NbC in Fm-3m, V migration by the vacancy mechanism, on Nb's site, paired with a vacancy of Nb / optB86b-vdW on r²SCAN geometries (remark: the same calculation in r2SCAN missed its lab check) / activation energy of diffusion at a fixed vacancy concentration 4.61 eV